- rhodium zinc germanide Rh2ZnGe in P4/mmm: MACE-MPA-0 (machine-learned potential) GH 55.06 GPa, VRH Young's modulus 149.6 GPa, elastic constant C11 245.9 GPa, elastic constant C12 151.9 GPa, elastic constant C13 139.7 GPa, elastic constant C33 229.5 GPa
- BiRhF6 in R-3: DFT-r2SCAN electron effective mass m* 1.02 m0
- S1 Se3 Sr4 in P4/mmm: MS-PBEl formation energy -2.15 eV/atom
- intermetallic WTaAl6 in C2/m: DFT-r2SCAN DOS within ~0.2 eV of EF 0.369 states/eV per atom
- titanium palladium germanide TiPdGe in P-6m2: DFT-PBEsol bulk modulus B 165 GPa
- cadmium manganese titanium oxide CdMn2TiO6 in R3: DFT-r2SCAN (remark: doubtful) harmonic average of the effective mass of holes over crystal directions 1.143 m0
- Cs3RbAuI2Cl in Pm: DFT-r2SCAN formation energy -1.56 eV/atom
- Ag1 Br2 Cl4 Fr2 Sc1 in I4/mmm: DFT-HSE06 theoretical smallest valence-to-conduction band gap at the same k-point 4.624 eV